{"formula": "GaAs/In0.375Ga0.625As0.5625P0.4375 on a (001) GaAs substrate", "xc": "HSE06 + spin-orbit coupling", "conduction band offset Ec(In0.375Ga0.625As0.5625P0.4375) − Ec(GaAs) [eV]": -0.078, "valence band offset Ev(GaAs) − Ev(In0.375Ga0.625As0.5625P0.4375) [eV]": 0.094, "calculated bandgap of GaAs [eV]": 1.304, "calculated bandgap of In0.375Ga0.625As0.5625P0.4375 [eV]": 1.321}
{"formula": "AlN(000-1) with an AuGa overlayer", "xc": "r2SCAN", "interfacial energy σ [J/m2]": 1.73}
{"formula": "Pbam Bi2Al4O9(010) on F-43m AlP(110)", "xc": "r²SCAN+rVV10 with HSE06 band edges", "valence band offset Ev(Bi2Al4O9) − Ev(AlP) [eV]": -1.41, "conduction band offset Ec(Bi2Al4O9) − Ec(AlP) [eV]": 0.19}
{"formula": "hexagonal Sr(10-11)/tetragonal Si3Ge(210) [diamond structure (310)] contact", "xc": "r²SCAN+rVV10 with HSE06 band edges", "remark": "this method failed a lab check: a barrier's change between two metals on one substrate", "barrier height ΦBn [eV]": 0.53, "barrier height ΦBp [eV]": 0.30}